[r2SCAN] Ba2MgGa4Al3 in P-4m2, tetragonal: imaginary dielectric function ε2 (interband only) at 0.5 eV = 50, imaginary dielectric function ε2 (interband only) at 0.75 eV = 33, imaginary dielectric function ε2 (interband only) at 1 eV = 21, imaginary dielectric function ε2 (interband only) at 1.25 eV = 21, imaginary dielectric function ε2 (interband only) at 1.5 eV = 22, imaginary dielectric function ε2 (interband only) at 2 eV = 28
[r2SCAN] Ti3WNi2 in P4/mmm, tetragonal: imaginary dielectric function ε2 (interband only) at 0.5 eV = 74, imaginary dielectric function ε2 (interband only) at 0.75 eV = 47, imaginary dielectric function ε2 (interband only) at 1 eV = 38, imaginary dielectric function ε2 (interband only) at 1.25 eV = 32, imaginary dielectric function ε2 (interband only) at 1.5 eV = 27, imaginary dielectric function ε2 (interband only) at 2 eV = 24
[r2SCAN] SrRhGe2 in Cmcm: unscreened free-carrier plasma energy ħω_p = 4.54 eV, lowest principal unscreened plasma frequency = 3.16 eV, ħω of the lowest plasmon = 13.96 eV, plasmonic quality factor −ε1/ε2 at 633 nm = 0.52, solar absorptivity of the opaque material = 42 %, luminous transmittance T_lum for a 10 nm thin film = 40 %
[r2SCAN] Zr2Au in C2/m, monoclinic: modulus of rigidity (G) = 38.7 GPa, tensile modulus = 105 GPa, Poisson coefficient = 0.36, mass density = 9.98 g/cc, K = 120 GPa, universal anisotropy index (5G_V/GR + KV/KR − 6) = 1.1
[r2SCAN shifted to the HSE06 gap] MgInRhO4 in P4_122, tetragonal: ordinary index no at 589 nm (E ⊥ c) = 2.25, refractive index nc at 589 nm = 2.26
[r2SCAN] Y2RhSn in P4/mmm, tetragonal: partial DOS of Y 4d states at EF per eV and Y atom = 0.52, partial DOS of Rh 4d states at EF per eV and Rh atom = 0.59, partial DOS of Sn 5s states at EF per eV and Sn atom = 0.033, partial DOS of Sn 5p states at EF per eV and Sn atom = 0.27
[r2SCAN] β-WP2: mean atoms-in-molecules (AIM) basin volume for W = 13.6 Å³, mean atoms-in-molecules (AIM) basin volume for P = 15.4 Å³
[r2SCAN] CaLaNi17 in R3m, rhombohedral: Drude plasma frequency = 3.14 eV, square root of the mean-square Fermi velocity = 2.27 ×10⁵ m/s, ρ0λ product = 14.8 ×10⁻¹⁶ Ω m², lowest plasma frequency ωp = 3.00 eV, largest principal value of ωp = 3.39 eV, ρλ product along the best axis = 12.1 ×10⁻¹⁶ Ω m²
[r2SCAN] MgInSn3 in Ama2, orthorhombic: theoretical Eg^SOC = 0.00 eV
[r2SCAN] Ag3Au5 in P-1: NN Ag–Au separation = 2.87 Å, closest Au–Au contact distance = 2.87 Å
[r2SCAN] NbIrSi in P2_1/m, monoclinic: CIE 1976 lightness = 79, a* (CIELAB colour) = 0.00, color parameter b* = 3, CIELAB chroma = 3
[r2SCAN] SrAuInGa2 in Imm2, orthorhombic: density of states at the Fermi level with spin-orbit coupling = 0.33 per eV per atom